Computed values

Q: What does PBEsol give for a (11-20)-oriented surface of BeCd4SSe4 (space group No. 160) (4.1 Å film)?
A: The surface energy per unit area is 0.25 J/m2.